At the DFT-PBEsol level, AlCdNO (Pmc21, no. 26) shows a formation energy per atom of -1.32 eV/atom.
According to DFT (LDA), Al4IrCuTa4 (Amm2, no. 38) (remark: doubtful: it includes the strain energy of another functional's geometry) has a formation energy per atom of -0.31 eV/atom.
According to DFT-r2SCAN, V2CaO4 (Fd-3m, no. 227) has a formation energy per atom of -2.76 eV/atom.
At the DFT-PBEsol level, Be2RbF5 (C2, no. 5) shows a formation energy per atom of -3.19 eV/atom.
At the PET-OMAD-S (machine-learned potential) level, Mo5Nb (Cmmm, no. 65) shows a formation energy per atom of -0.05 eV/atom.
According to PBEsol+SOC, GaHf4C2Se (P-6m2, no. 187) (remark: doubtful: it includes the strain energy of another functional's geometry) has a formation energy per atom of -1.03 eV/atom.
According to LDA+SOC, GaAu2BaGe (I-4m2, no. 119) (remark: doubtful: it includes the strain energy of another functional's geometry) has a formation energy per atom of -0.57 eV/atom.
At the MACE-MPA-0 (machine-learned potential) level, Sc3SeP2 (Immm, no. 71) shows a formation energy per atom of -1.61 eV/atom.
According to DFT-PBEsol, SiGe (P63/mmc, no. 194) has a formation energy per atom of 0.28 eV/atom.
At the optB88-vdW level, Mn2IrIn (F-43m) (remark: not the ground state) shows a formation energy per atom of 0.11 eV/atom.
According to MACE-MPA-0 (machine-learned potential), Pt4Fe (I4/m, no. 87) has a formation energy per atom of -0.16 eV/atom.
According to r2SCAN+SOC, AlCuAu (P3m1, no. 156) (remark: doubtful: it includes the strain energy of another functional's geometry) has a formation energy per atom of -0.19 eV/atom.
At the DFT (LDA) level, SnCd3Se4 (Pm-3m, no. 221) shows a formation energy per atom of -0.46 eV/atom.
At the optB88-vdW level, PdHfBa2O6 (Fm-3m, no. 225) shows a formation energy per atom of -2.76 eV/atom.
At the TM level, In2Ba6ON (Fm-3m, no. 225) shows a formation energy per atom of -0.86 eV/atom.
At the DFT (LDA) level, SnCu3 (I4/mmm, no. 139) (remark: doubtful: it includes the strain energy of another functional's geometry) shows a formation energy per atom of 0.03 eV/atom. Experiment gives SnCu3 (ε) a formation enthalpy of -31 kJ/mol, or -0.081 eV/atom (298 K).
According to DFT-HSE06, cesium cyanide (CsCN) (Pmmn, no. 59) has a formation energy per atom of -0.32 eV/atom. Experimentally, CsCN (Pm-3m) has a formation enthalpy of -121 kJ/mol, or -0.418 eV/atom (298.15 K).
At the DFT-PBEsol level, Sn2P2TeSe (Imm2, no. 44) shows a formation energy per atom of 0.07 eV/atom.
According to DFT-r2SCAN, LaTiRh2Zn (I-4m2) has a formation energy per atom of -0.67 eV/atom.
According to DFT-PBEsol, InZn2Sc3 (P4/mmm, no. 123) has a formation energy per atom of -0.43 eV/atom.
At the SevenNet-l3i5 (machine-learned potential) level, CdScNaF6 (P3, no. 143) shows a formation energy per atom of -3.10 eV/atom.
At the r2SCAN+rVV10 level, NiCrBaAs2 (I-4m2, no. 119) (remark: doubtful) shows a formation energy per atom of -0.78 eV/atom.
According to DFT-PBEsol, Cd5S2Se2Te (R3m, no. 160) has a formation energy per atom of -0.54 eV/atom.
At the DFT-HSE06 level, Sc2Ba2O5 (C2/m, no. 12) shows a formation energy per atom of -3.22 eV/atom.
At the DFT-r2SCAN level, inverse perovskite potassium auride oxide shows a formation energy per atom of -0.84 eV/atom.
At the MACE-MPA-0 (machine-learned potential) level, Tl2CaI4 (C2/m, no. 12) (remark: doubtful: it relaxed to a cell whose proportions differ from the given one's by over 8%) shows a formation energy per atom of -1.21 eV/atom.
At the DFT-r2SCAN level, Al3CuPt2 (P-3m1, no. 164) shows a formation energy per atom of -0.81 eV/atom.
At the PET-OMat-S (machine-learned potential) level, Al3Ru2Rh (P4/mmm, no. 123) shows a formation energy per atom of -0.80 eV/atom.
At the RPA@PBEsol level, CuIr (Pm-3m, no. 221) (remark: doubtful: it includes the strain energy of another functional's geometry) shows a formation energy per atom of 0.32 eV/atom.
According to DFT-HSE06, Pd4Ca2SiGeAs2 (Amm2, no. 38) has a formation energy per atom of -0.89 eV/atom.
According to DFT-r2SCAN, CdPd5As (P4/mmm, no. 123) has a formation energy per atom of -0.42 eV/atom.
At the DFT-HSE06 level, Zn3Pb3Te5Se (Cm, no. 8) (remark: doubtful: it includes the strain energy of another functional's geometry) shows a formation energy per atom of -0.38 eV/atom.